HoAgTe2 (P-421m)
functional: PBEsol
net spin moment: 0.97 μB per atom

NaNiO2 (Pmmn), (100)-oriented surface, t_film = 11.2 Å
functional: HSE06
net spin moment: 0.38 μB per atom